Simulation summary

crystal	space group	functional	colour CIELAB (L*)	colour CIELAB (a*)	colour CIELAB (b*)	colour CIELAB (C*)
ScMgPt	Pnma	r2SCAN	81	-1	7	7